crystal & symmetry & theory & remark & mixing energy relative to Y3InN4 and Y3InP4 in the Pm-3m structure [meV/atom] \\
\hline
Y3InP3N & P4/mmm, No. 123 & r2SCAN meta-GGA & doubtful: the cell and its end members may not have kept one structure & 236.4 \\